formula; symmetry; case; theory; result
ordered Sn0.25Ge0.75; P3m1; (0001) biaxial strain, ε = +0.8%; GFN1-xTB (tight binding); "energy relative to the unstrained cell 1.185 meV/atom; mean in-plane stress, positive in tension 0.925 GPa"
ZnSiO3 (zinc metasilicate); C2/m; -; LDA; mean electron effective mass 0.38 m_e